{"compound": "Mo2VSe5Te", "space_group": "Cm", "system": "sheet, 1 layer", "method": "rVV10", "remark": "doubtful", "ionization energy [eV]": 5.50}